Calculated properties

vapor-phase silylation Co(acac)2 + SiHCl3 → Co(SiCl3)(acac) + Hacac, Hacac: acetylacetone (enol), acac: acetylacetonate by PW6B95-D3(BJ)//ωB97X-D3(BJ) (remark: not checked against measurements) => ΔHr(T = 298 K) 149.1 kJ mol⁻¹
Cu(iPr-amd) + O → Cu(CH3CH(CH2)NC(CH3)NCH(CH3)CH3) + OH in the gas phase, iPr-amd: N,N'-diisopropylacetamidinate by PBE0-D3(BJ)//ωB97X-D3(BJ) (remark: the same calculation in ωB97M-V missed its lab check on transition metals' reaction enthalpies) => ΔHr(T = 298 K) -47.7 kJ mol⁻¹